When a Ga atom (bonded to 5 O; 3.64 Å from the defect) at an O vacancy holding one H (charge -1; as H on metal; the missing O was bonded to 3 Ga; nearest metals Ga at 1.8 Å, Ga at 2.2 Å, Ga at 2.4 Å, Ga at 2.8 Å and Zn at 3.2 Å) in amorphous mixed oxide of indium, gallium and zinc in the atomic proportions 1:4:1 is calculated with DFT-r2SCAN (remark: such values missed their lab check; a learned potential made the glass; it may ionize in a larger cell; metals trap two of the electrons, and in HSE06 such forms are almost never as stable as charge +1), the quadrupole coupling C_Q of ⁷¹Ga is 7.2 MHz and the field-gradient asymmetry η is 0.70.

When a Ga atom (bonded to 4 O at 1.82 to 1.96 Å) in amorphous mixed oxide of indium, gallium and zinc in the atomic proportions 2:1:1 (quenched structure 7, no defects) is calculated with r2SCAN with semicore states (remark: such values missed their lab check; a learned potential made the glass), the quadrupole coupling C_Q of ⁷¹Ga is 22.2 MHz.

We ran DFT-r2SCAN on a Ga atom (bonded to 5 O; 3.76 Å from the defect) at interstitial H (charge -1; as a hydroxyl; nearest metals Ga at 2.5 Å, In at 2.7 Å, Zn at 3.0 Å, In at 3.4 Å and In at 3.5 Å) in InGaZnO4 (amorphous, quench rate = 270 K/ps) (remark: such values missed their lab check; a learned potential made the glass; it may ionize in a larger cell; metals trap two of the electrons, and in HSE06 such forms are almost never as stable as charge +1) and found that its quadrupole coupling C_Q of ⁷¹Ga is -7.3 MHz and its field-gradient asymmetry η is 0.70.

When a Ga atom (bonded to 5 O and 1 H; to 5 O without the defect; 1.84 Å from the defect) at an O vacancy holding one H (charge -1; as H on metal; the missing O was bonded to 2 In and 2 Ga; nearest metals Ga at 1.9 Å, Ga at 2.4 Å, In at 2.5 Å, In at 2.6 Å and In at 2.7 Å) in amorphous In-Ga oxide (In:Ga = 1:2) is calculated with LAK on r2SCAN geometries (remark: such values missed their lab check; a learned potential made the glass; metals trap two of the electrons, and in HSE06 such forms are almost never as stable as charge +1), the quadrupole coupling C_Q of ⁷¹Ga is -14.0 MHz.

When a Ga atom (bonded to 4 O; 2.59 Å from the defect) at interstitial H (charge -1; as a hydroxyl; nearest metals Ga at 2.4 Å, Ga at 2.6 Å, Zn at 2.6 Å, In at 2.7 Å and In at 2.8 Å) in amorphous mixed oxide of indium, gallium and zinc in the atomic proportions 5:1:3 is calculated with LAK on r2SCAN geometries (remark: such values missed their lab check; a learned potential made the glass; it may ionize in a larger cell; metals trap two of the electrons, and in HSE06 such forms are almost never as stable as charge +1; includes a lasting rearrangement of the glass), the quadrupole coupling C_Q of ⁷¹Ga is 15.1 MHz.

We ran HSE06 on r2SCAN geometries on a Ga atom (bonded to 4 O; 3.72 Å from the defect) at an O vacancy holding one H (charge -1; as H on metal; the missing O was bonded to 1 In, 1 Ga and 2 Zn; nearest metals Zn at 1.9 Å, Zn at 1.9 Å, In at 2.5 Å, Ga at 2.9 Å and In at 3.4 Å) in amorphous mixed oxide of indium, gallium and zinc in the atomic proportions 1:1:2 (remark: such values missed their lab check; a learned potential made the glass; it may ionize in a larger cell; metals trap two of the electrons, and in HSE06 such forms are almost never as stable as charge +1; includes a lasting rearrangement of the glass) and found that its quadrupole coupling C_Q of ⁷¹Ga is -17.6 MHz.

When a Ga atom (neighbours O at 1.83, 1.84 and 1.87 Å; H at 1.57 Å; nearest metal Ga at 2.87 Å; 1.57 Å from the defect) at interstitial H (charge -1; as H on metal; nearest metals Ga at 1.6 Å, Ga at 1.9 Å, Ga at 2.8 Å, Ga at 2.9 Å and Ga at 2.9 Å) in amorphous Ga2O3 is calculated with DFT-r2SCAN (remark: such values missed their lab check; a learned potential made the glass; usually not the lowest form at this charge), the quadrupole coupling C_Q of ⁷¹Ga is 14.7 MHz and the field-gradient asymmetry η is 0.24.

We ran LAK on r2SCAN geometries on a Ga atom (bonded to 4 O; to 5 O without the defect; 2.29 Å from the defect) at an O vacancy (charge 0; the missing O was bonded to 2 In, 1 Ga and 1 Zn; nearest metals In at 1.5 Å, In at 1.7 Å, Ga at 2.3 Å, Zn at 2.9 Å and Ga at 3.4 Å) in amorphous mixed oxide of indium, gallium and zinc in the atomic proportions 3:1:2 (remark: such values missed their lab check; a learned potential made the glass; includes a lasting rearrangement of the glass) and found that its quadrupole coupling C_Q of ⁷¹Ga is 11.0 MHz.

When a Ga atom (bonded to 4 O; 3.46 Å from the defect) at an O vacancy (charge 0; the missing O was bonded to 3 Ga; nearest metals Ga at 1.4 Å, Ga at 1.7 Å, Ga at 2.1 Å, Ga at 3.5 Å and Ga at 3.5 Å) in amorphous mixed oxide of indium, gallium and zinc in the atomic proportions 1:3:2 is calculated with LAK on r2SCAN geometries (remark: such values missed their lab check; a learned potential made the glass), the quadrupole coupling C_Q of ⁷¹Ga is -14.9 MHz.

We ran LAK on r2SCAN geometries on a Ga atom (bonded to 4 O; 3.24 Å from the defect) at interstitial H (charge -1; as a hydroxyl; nearest metals In at 2.4 Å, Ga at 2.5 Å, In at 2.5 Å, In at 2.7 Å and Ga at 3.0 Å) in a-In-Ga-O (cation ratio In:Ga = 1:1) (remark: such values missed their lab check; a learned potential made the glass; metals trap two of the electrons, and in HSE06 such forms are almost never as stable as charge +1; includes a lasting rearrangement of the glass) and found that its quadrupole coupling C_Q of ⁷¹Ga is -6.9 MHz.

When a Ga atom (bonded to 4 O; 3.59 Å from the defect) at interstitial H (charge -1; as a hydroxyl; nearest metals Zn at 2.4 Å, Ga at 2.5 Å, In at 2.5 Å, In at 3.0 Å and Ga at 3.2 Å) in amorphous mixed oxide of indium, gallium and zinc in the atomic proportions 2:2:1 is calculated with DFT-r2SCAN (remark: such values missed their lab check; a learned potential made the glass; it may ionize in a larger cell; metals trap two of the electrons, and in HSE06 such forms are almost never as stable as charge +1), the quadrupole coupling C_Q of ⁷¹Ga is 11.0 MHz and the field-gradient asymmetry η is 0.28.

We ran r2SCAN with semicore states on a Ga atom (bonded to 4 O at 1.82 to 1.91 Å) in a-Ga-Zn-O (cation ratio Ga:Zn = 5:1) (quenched structure 2, no defects) (remark: such values missed their lab check; a learned potential made the glass) and found that its quadrupole coupling C_Q of ⁷¹Ga is -20.2 MHz.

We ran DFT-r2SCAN on a Ga atom (neighbours O at 1.83, 1.84, 1.93, 1.96 and 2.20 Å; nearest metal Ga at 3.01 Å; 2.26 Å from the defect) at interstitial H (charge +1; as a hydroxyl; nearest metals Ga at 2.3 Å, Zn at 2.4 Å, Ga at 2.5 Å, Zn at 2.7 Å and Ga at 2.9 Å) in amorphous In-Ga-Zn oxide (In:Ga:Zn = 1:2:1) (remark: such values missed their lab check; a learned potential made the glass) and found that its quadrupole coupling C_Q of ⁷¹Ga is -11.7 MHz and its field-gradient asymmetry η is 0.83.

When a Ga atom (bonded to 4 O; to 5 O without the defect; 2.12 Å from the defect) at an O vacancy (charge +2; the missing O was bonded to 1 Ga and 3 Zn; nearest metals Ga at 2.1 Å, Zn at 2.2 Å, Zn at 2.2 Å, Zn at 2.2 Å and Ga at 3.0 Å) in a-Ga-Zn-O (cation ratio Ga:Zn = 1:1) is calculated with LAK on r2SCAN geometries (remark: such values missed their lab check; a learned potential made the glass; includes a lasting rearrangement of the glass), the quadrupole coupling C_Q of ⁷¹Ga is -24.5 MHz.

When a Ga atom (bonded to 5 O; 3.92 Å from the defect) at interstitial H (charge -1; as H on metal; nearest metals Ga at 1.6 Å, Ga at 2.0 Å, Ga at 2.4 Å, In at 3.1 Å and Ga at 3.2 Å) in a-In-Ga-O (cation ratio In:Ga = 1:5) is calculated with HSE06 on r2SCAN geometries (remark: such values missed their lab check; a learned potential made the glass; usually not the lowest form at this charge), the quadrupole coupling C_Q of ⁷¹Ga is -25.0 MHz.

When a Ga atom (bonded to 4 O; 3.99 Å from the defect) at an O vacancy holding one H (charge +1; as H on metal; the missing O was bonded to 3 In; nearest metals In at 2.0 Å, In at 2.2 Å, In at 2.2 Å, Ga at 3.0 Å and Zn at 3.1 Å) in amorphous mixed oxide of indium, gallium and zinc in the atomic proportions 4:2:3 is calculated with LAK on r2SCAN geometries (remark: such values missed their lab check; a learned potential made the glass), the quadrupole coupling C_Q of ⁷¹Ga is 23.6 MHz.